Computed values

With B3LYP-D4/C-PCM, we obtain for the second transition state for Ta–O bond cleavage by aqueous F⁻ in the Ta₂O₅ cluster model TaO(OH)₂-OTaO(OH)₂ (6 further explicit waters, etchant at 1 mol/L, a path on which the metal first binds the new group; at this point: H transfer) a d(Ta–O) for the bond to the leaving group of 2.045 Å and an unsigned wavenumber of the imaginary mode of 664 1/cm.
With ωB97X-D3(BJ), we obtain for the gas-phase reaction Ta(CH₃O)₃(OH)₂ + H₂O → Ta(CH₃O)₂(OH)₃ + CH₃OH a length of the first reactant's tantalum–oxygen bond undergoing reaction of 1.89 Å, a first-reactant Mayer bond order for the Ta–O bond that undergoes reaction of 1.10, a Ta partial charge in the first reactant (Hirshfeld scheme) of 0.87 e, a length of the hydrogen–oxygen bond that reacts in the second reactant of 0.96 Å and a MBO(H–O) for the reacting bond in the second reactant of 1.00.
With ωB97X-D3(BJ), we obtain for the exit-channel complex of the gas-phase Ta(CH₃O)₅ + Si₂H₆ → Ta(CH₃O)₄(SiH₃) + SiH₃OCH₃ silylation (calculated as a singlet) a Ta–O distance (bond broken in the reaction) of 2.18 Å, a Ta-O Mayer bond order (bond broken by the reaction) of 0.41, an interatomic distance for the Si–Si bond that undergoes cleavage of 3.60 Å, a Mayer BO for the Si-Si bond that undergoes cleavage of 0.00, a Ta-Si internuclear distance for the bond formed in going from reactants to products of 2.69 Å and a Ta-Si MBO (bond formed on reaction) of 0.95.
With ωB97X-D3(BJ), we obtain for the product complex of the gas-phase protolysis Ta(CH3O)4(OH) + H2O → Ta(CH3O)3(OH)2 + CH3OH (singlet) a Ta–O distance (bond broken in the reaction) of 2.35 Å, a Ta-O Mayer bond order (bond broken by the reaction) of 0.33, a H–O distance (bond broken in the reaction) of 2.03 Å, a H-O Mayer bond order (bond broken by the reaction) of 0.04, a Ta-O internuclear distance for the bond formed in going from reactants to products of 2.01 Å and a Ta-O MBO (bond formed on reaction) of 0.92.